near-interface O vacancy in SiO$_2$/Si(110), 5.5 Å into the amorphous SiO2 from interface 2, at a site bonded to 2 Si by TASK (remark: one site in one model; one charge is only metastable; not converged with the cell's size; the same calculation in HSE06 missed its lab check) => Fermi energy relative to the Si VBM at which charge states +2 and +1 are equally stable -0.70 eV, Fermi energy relative to the Si VBM at which charge states +2 and 0 are equally stable -1.32 eV
interstitial H near the HfO$_2$/Si(001) interface, 0.6 Å into the Si from interface 1, the upper (001) face of Si against HfO2, bonded to 1 O at charge +1, bonded to 1 Hf + 1 Si at charge -1 by TASK (remark: one site in one model; a metastable level in HSE06; the same calculation in HSE06 missed its lab check) => Fermi energy relative to the Si VBM at which charge states 0 and -1 are equally stable 0.21 eV
near-interface O vacancy in Al$_2$O$_3$/Si(001), 4.3 Å into the amorphous Al2O3 from interface 1, the upper (001) face of Si against Al2O3, at a site bonded to 3 Al by hybrid DFT (HSE06) (remark: one site in one model; a metastable level; includes a wider rearrangement of the stack; an unsure charge correction; this method missed its lab check) => Fermi energy relative to the Si VBM at which charge states +1 and 0 are equally stable 0.90 eV, CTL (+1/0) depth below the Si CBM 0.23 eV, (+1/0) charge transition level above the a-Al$_2$O$_3$ VBM 3.43 eV, trap depth below the conduction band of amorphous Al$_2$O$_3$, +1/0 transition 2.00 eV
Ge vacancy close to the interface of a Si$_{0.75}$Ge$_{0.25}$ epilayer pseudomorphically strained to Si(001), 4.9 Å into the Si0.75Ge0.25 from interface 1, at a site bonded to 1 Ge + 3 Si by hybrid DFT (HSE06) (remark: one site in one model; one charge is only metastable; this method missed its lab check) => Fermi energy relative to the Si VBM at which charge states +1 and 0 are equally stable 0.10 eV, CTL (+1/0) depth below the Si CBM 1.02 eV
a regular Si-Si bond with added F near the interface of Si4O5N2 on Si(001), 1.0 Å into the Si from interface 1 by DFT (r2SCAN) (remark: one site in one model; the defect moves or rebonds away from this site; the same calculation in HSE06 missed its lab check) => Fermi energy relative to the Si VBM at which charge states +1 and 0 are equally stable 0.74 eV
HfO2/SiO2 on Si(110), Si dangling bond (backed by three Si, a centre of the Pb family) near the interface, 0.8 Å into the Si from interface 1, the upper (110) face of Si against SiO2 by DFT (r2SCAN) (remark: one site in one model; one charge is only metastable; the same calculation in HSE06 failed its lab check) => Fermi energy relative to the Si VBM at which charge states +1 and 0 are equally stable -0.04 eV
O vacancy near the interface of Hf$_{0.5}$Zr$_{0.5}$O$_2$ on SiO$_2$ on Si(001), 2.8 Å into the amorphous Hf0.5Zr0.5O2 from interface 3, the second interface of SiO2 with Hf0.5Zr0.5O2, at a site bonded to 1 Hf + 3 Zr by TASK (remark: one site in one model; the defect moves or rebonds away from this site; a lower structure may be missing; the same calculation in HSE06 missed its lab check) => Fermi energy relative to the Si VBM at which charge states +2 and 0 are equally stable 0.47 eV
an N vacancy near the interface of Si2N2O on Si(001), 4.6 Å into the amorphous Si2N2O from interface 2, at a site bonded to 3 Si by hybrid DFT (HSE06) (remark: one site in one model; a metastable level; this method missed its lab check) => Fermi energy relative to the Si VBM at which charge states 0 and -1 are equally stable 0.83 eV, CTL (0/-1) depth below the Si CBM 0.29 eV, (0/-1) charge transition level above the a-Si$_2$N$_2$O VBM 2.45 eV, trap depth below the conduction band of amorphous Si$_2$N$_2$O, 0/-1 transition 2.55 eV
an N vacancy near the interface of Si3N4 on Si(111), 2.2 Å into the amorphous Si3N4 from interface 2, at a site bonded to 3 Si by DFT (r2SCAN) (remark: one site in one model; one charge is only metastable; the same calculation in HSE06 missed its lab check) => Fermi energy relative to the Si VBM at which charge states 0 and -1 are equally stable -0.62 eV